Computed values

| Crystal | Space group | Case | Theory | Remark | γ$_{surf}$ [J/m²] |
|---|---|---|---|---|---|
| Ag$_2$CdGeTe$_4$(110) surface | I$\bar{4}$, No. 82 | - | r2SCAN | - | 0.38 |
| CaMgTl(0001) surface | P$\bar{6}$2m, No. 189 | - | r2SCAN | - | 0.74 |
| La5Ni2Cu5 | C2/m | (20-1) surface, no spin | r2SCAN | - | 0.90 |
| SrB$_4$O$_7$(010) surface | Pmn2$_1$, No. 31 | - | r2SCAN+rVV10 | - | 1.13 |
| BaInGeF(0001) surface | P3m1, No. 156 | - | r2SCAN | may be polar | 0.50 |
| ZrAgZn(001) surface | I4mm, No. 107 | - | r2SCAN | - | 1.15 |
| Hf$_3$TaRu$_4$(001) surface | P4/mmm, No. 123 | - | r2SCAN | - | 2.69 |
| CsCdAsO$_4$(10$\bar{1}$) surface | P2$_1$/m, No. 11 | - | r2SCAN | - | 0.32 |
| CuInSeS(012) surface | I2$_1$2$_1$2$_1$, No. 24 | - | r2SCAN | - | 0.50 |
| Li2SiS3 | Cmc21 | (010) surface | r2SCAN+rVV10 | - | 0.49 |
| wurtzite-derived Zn$_2$SbN$_3$(010) surface | Cmc2$_1$, No. 36 | - | r2SCAN | - | 1.34 |
| CsCl-type CaPd | Pm-3m | (110) surface | r2SCAN | - | 0.78 |
| Ba$_2$SrThTe$_7$(001) surface | Imm2, No. 44 | - | r2SCAN+rVV10 | may be polar | 0.49 |
| Zr2RhAl3 | R-3m | (01-12) surface | r2SCAN | - | 2.01 |
| pyrochlore Cd$_2$Ta$_2$O$_7$(331) surface | - | - | r2SCAN | - | 1.45 |
| MnFe4 | Fmmm | (115) surface | r2SCAN | - | 2.21 |